{"formula": "BaAsP2", "sg": "P-1", "xc": "DFT-PBEsol", "polycrystalline transverse sound velocity [km/s]": 2.296, "Debye temperature (elastic) [K]": 260.8}
{"formula": "monoclinic V3Cr3W2 intermetallic", "sg": "C2, No. 5", "xc": "SevenNet-l3i5 (machine-learned potential)", "polycrystalline transverse sound velocity [km/s]": 2.207, "Debye temperature (elastic) [K]": 313.8}
{"formula": "monoclinic ordered Rb0.75K0.25GaH", "sg": "Pm, No. 6", "xc": "SevenNet-l3i5+D3(BJ) (machine-learned potential)", "polycrystalline transverse sound velocity [km/s]": 1.795, "Debye temperature (elastic) [K]": 212.2}
{"formula": "tetragonal AgZnCdTlS4", "sg": "I-4, No. 82", "xc": "DFT-PBEsol", "polycrystalline transverse sound velocity [km/s]": 1.844, "Debye temperature (elastic) [K]": 216.6}
{"formula": "orthorhombic GaAl2B2N5", "sg": "Imm2, No. 44", "xc": "DFT-PBEsol", "polycrystalline transverse sound velocity [km/s]": 6.218, "Debye temperature (elastic) [K]": 1001}
{"formula": "tetragonal Pt2Pd8MgInGe2", "sg": "I4/mmm, No. 139", "xc": "PET-OMat-S (machine-learned potential)", "polycrystalline transverse sound velocity [km/s]": 2.093, "Debye temperature (elastic) [K]": 275.6}
{"formula": "trigonal ordered Sr1.5Ca1.5Zn2Ga", "sg": "P3m1, No. 156", "xc": "MACE-MPA-0 (machine-learned potential)", "polycrystalline transverse sound velocity [km/s]": 2.221, "Debye temperature (elastic) [K]": 242.0}
{"formula": "monoclinic W6Si3C2N", "sg": "P2, No. 3", "xc": "PET-MAD-S 1.6 (machine-learned potential)", "polycrystalline transverse sound velocity [km/s]": 2.979, "Debye temperature (elastic) [K]": 422.6}
{"formula": "VCr2C2", "sg": "Cmc21", "xc": "PET-OMat-S (machine-learned potential)", "polycrystalline transverse sound velocity [km/s]": 4.654, "Debye temperature (elastic) [K]": 736.6}
{"formula": "Pt8Ag3PdGe4", "sg": "Cm", "xc": "PET-OMAD-S (machine-learned potential)", "polycrystalline transverse sound velocity [km/s]": 1.440, "Debye temperature (elastic) [K]": 195.3}
{"formula": "orthorhombic Pd4Cd2Ag3 intermetallic", "sg": "Immm, No. 71", "xc": "MACE-MPA-0 (machine-learned potential)", "polycrystalline transverse sound velocity [km/s]": 1.875, "Debye temperature (elastic) [K]": 242.8}
{"formula": "rhombohedral BiSb7 (bismuth antimonide)", "sg": "R3m, No. 160", "xc": "DFT-PBEsol", "polycrystalline transverse sound velocity [km/s]": 1.866, "Debye temperature (elastic) [K]": 197.2}
{"formula": "orthorhombic Y4BSe2S", "sg": "Cmmm, No. 65", "xc": "HSEsol", "polycrystalline transverse sound velocity [km/s]": 3.348, "Debye temperature (elastic) [K]": 395.4}
{"formula": "Sr2AgAuBi2", "sg": "P-4m2", "xc": "DFT-PBEsol", "polycrystalline transverse sound velocity [km/s]": 1.575, "Debye temperature (elastic) [K]": 170.0}
{"formula": "monoclinic CdBe2SeS2", "sg": "Cc, No. 9", "xc": "PET-OMAD-S (machine-learned potential)", "polycrystalline transverse sound velocity [km/s]": 3.021, "Debye temperature (elastic) [K]": 382.7}
{"formula": "Ga2Al6P6BiSb", "sg": "Cm", "xc": "SevenNet-l3i5 (machine-learned potential)", "polycrystalline transverse sound velocity [km/s]": 2.860, "Debye temperature (elastic) [K]": 333.6}